Simulation summary

Cs2PtF4Cl2 [I4/mmm] by PET-MAD-S 1.6+D3(BJ) (machine-learned potential) (remark: without LO-TO splitting) => highest zone-center phonon 553 cm⁻¹